Calculated properties

- AgBr (space group No. 225), on the lattice of AgCl: PBE0 calculated smallest direct gap 4.622 eV; vs measured: unstrained AgBr (phase not stated): smallest direct gap = 4.44 eV (4.2 K, exciton peak plus binding energy, optical absorption)